rhombohedral TiIn2AlO6 in R3 was studied in r²SCAN+SOC, where its DOS within ~0.2 eV of E_F equals 0.432 states/eV per atom, its largest atomic spin magnetic moment equals 0.783 Bohr magnetons and its maximum magnitude of the site-projected orbital moment equals 0.039 Bohr magnetons.
rhombohedral Mg4Pt2PdAg in R-3m was studied in DFT-PBEsol, where its DOS within ~0.2 eV of E_F equals 0.331 states/eV per atom, its modulus of rigidity (Hill average) equals 28.31 GPa, its VRH-averaged elastic modulus E equals 78.15 GPa, its C11 equals 181.8 GPa, its C12 equals 83.21 GPa and its C13 equals 61.51 GPa.